Computed values

Formula & Space group & Case & Functional & Result \\
\hline
Ga₃Al₃N₃As₂P & No. 157 & -3.6% (0001) biaxial strain & r²SCAN & density of states within about 0.4 eV of the Fermi energy 0.103 states/eV per atom; strain energy 29.70 meV atom⁻¹; average in-plane stress (tensile positive) -8.583 GPa \\
Mg₂PBr & No. 187 & - & r²SCAN & cell volume per atom 24.3 Å3/atom \\